Q: What does MACE-MPA-0 (machine-learned potential) give for CdSnHg2Se4 (Pmmm) (-3% biaxial strain in the (001) plane)?
A: The energy relative to the unstrained structure is 10.80 meV/atom and the avg. in-plane stress (+ = tension) is -2.346 GPa.

Q: What does rigid-ion Morse (force field) give for orthorhombic O6Si2Zr (C222, #21) (-3% uniaxial strain along [010], other dimensions held)?
A: The energy relative to the unstrained structure is 6.345 meV/atom and the uniaxial stress (tension positive) is -3.667 GPa.